diamond cubic Si (space group Fd-3m), Al on Si's site next to a vacancy of Si, charge -1, spin 1, about D3d symmetry, nucleus: Si with 4 Si at 2.36 to 2.39 Å, 4.0 Å from the atom with the most spin, mean of 6 alike
functional: r²SCAN on HSE06 geometries
remark: the ground state is unsure
Voronoi spin population of the atom: 0.012 electrons

beta-Si3N4, phosphorus–carbon complex (PSi–CN), charge -1, spin 1/2, on the N site with 3 Si at a mean 1.74 Å, about Cs symmetry, nucleus: Si with 4 N at 1.74 to 1.77 Å, 3.02 Å from the atom with the most spin
functional: PBEsol on HSE06 geometries
remark: this charge is never the stable one
Voronoi spin population of the atom: 0.009 electrons

sinoite (Si2N2O), silicon–nitrogen divacancy (VSi–VN), charge 0, spin 1/2, about C1 symmetry, nucleus: Si with 1 O at 1.63 Å and 3 N at 1.72 to 1.73 Å, 1.72 Å from the atom with the most spin, mean of 2 alike
functional: DD-PBE0 on HSE06 geometries
Voronoi spin population of the atom: 0.006 electrons

wurtzite AlN (space group P63mc), vacancy of N, charge -2, spin 1/2, about Cs symmetry, nucleus: Al with 3 N at 1.95 to 1.96 Å, 2.69 Å from the atom with the most spin, mean of 2 alike
functional: r²SCAN on HSE06 geometries
Voronoi spin population of the atom: 0.160 electrons

4H-SiC, vacancy–carbon complex (VSi–CSi), 4H polytype, charge -1, spin 3/2, on the hexagonal site of Si and the quasi-cubic site of Si, about Cs symmetry, nucleus: Si with 4 C at 1.82 to 1.90 Å, 3.79 Å from the atom with the most spin, mean of 2 alike
functional: HSE06 hybrid DFT
Voronoi spin population of the atom: 0.005 electrons
integrated s spin density inside the atomic PAW sphere: -0.003 electrons
p-orbital spin population in the atom's PAW sphere: -0.006 electrons
atomic d spin population ρ_d (PAW sphere): 0.009 electrons

zinc-blende GaP (space group F-43m, No. 216), phosphorus self-interstitial (P_i), charge 0, spin 1/2, about Cs symmetry, nucleus: Ga with 4 P at 2.24 to 2.40 Å, 2.24 Å from the atom with the most spin
functional: r²SCAN on HSE06 geometries
Voronoi spin population of the atom: 0.007 electrons

low quartz (SiO2), silicon self-interstitial (Si_i), charge +1, spin 1/2, about C1 symmetry, nucleus: Si with 2 O at 1.61 to 1.85 Å and 1 Si at 2.30 Å, part of the defect and with the most spin
functional: r²SCAN on HSE06 geometries
remark: the state is in doubt
Voronoi spin population of the atom: 0.570 electrons

monoclinic HfO2 (space group P21/c, No. 14), hydrogen–fluorine complex (H_i–F_O), charge +1, spin 1/2, on the O site with 3 Hf at a mean 2.08 Å, about C1 symmetry, nucleus: Hf with 7 O at 2.05 to 2.27 Å, 5.66 Å from the atom with the most spin
functional: r²SCAN on HSE06 geometries
remark: this charge is never the stable one
Voronoi spin population of the atom: 0.011 electrons

zinc-blende GaAs (space group F-43m, No. 216), gallium antisite on the arsenic site (GaAs), charge -1, spin 1/2, about C3v symmetry, nucleus: Ga with 4 As at 2.46 Å, 6.23 Å from the atom with the most spin, mean of 3 alike
functional: r²SCAN on HSE06 geometries
Voronoi spin population of the atom: 0.018 electrons

zinc-blende Si0.5Ge0.5, silicon-site vacancy (VSi), an ordered alloy, charge -3, spin 1/2, about C2v symmetry, nucleus: Si with 4 Ge at 2.40 to 2.44 Å, 4.47 Å from the atom with the most spin, mean of 4 alike
functional: r²SCAN on HSE06 geometries
Voronoi spin population of the atom: 0.012 electrons

InGaZnO4 (space group P2/m, No. 10), fluorine–fluorine complex (F_i–F_O), Ga and Zn ordered in rows, charge +2, spin 1, on the O site with 2 Ga and 2 Zn at a mean 1.99 Å, about C1 symmetry, nucleus: F with 1 Ga at 1.84 Å, part of the defect, 5.86 Å from the atom with the most spin
functional: PBEsol on HSE06 geometries
remark: the defect's images may have set the spin's place
Voronoi spin population of the atom: 0.002 electrons

monoclinic ZrO2 (space group P21/c, No. 14), zirconium-site iron (FeZr), charge -1, spin 5/2, about C1 symmetry, nucleus: Zr with 7 O at 2.03 to 2.31 Å, 3.83 Å from the atom with the most spin
functional: HSE06 hybrid DFT
Voronoi spin population of the atom: 0.010 electrons
integrated s spin density inside the atomic PAW sphere: 0.003 electrons
p-orbital spin population in the atom's PAW sphere: 0.001 electrons
atomic d spin population ρ_d (PAW sphere): 0.007 electrons

wurtzite ZnO, vacancy–indium complex (VZn–InZn), charge +1, spin 1, about Cs symmetry, nucleus: In with 4 O at 1.99 to 2.14 Å, part of the defect, 4.57 Å from the atom with the most spin
functional: PBEsol on HSE06 geometries
Voronoi spin population of the atom: 0.000 electrons